formula	space group	method	Tc (aniso. Eliashberg) [K]	measured
C3 La1 N1 Th3	Pm3̄m, cubic	anisotropic Eliashberg theory in PBEsol	3.3	-
MgHg	Pm-3m	anisotropic Eliashberg theory in PBEsol	0.7	superconducting temperature 1.4 K (B2, CsCl type)